Sc₂MnS₄ (space group #12), Cl(S) defect (4-fold site), substituted fraction x = 1/16
functional: DFT-r2SCAN
substitution energy: 0.0 eV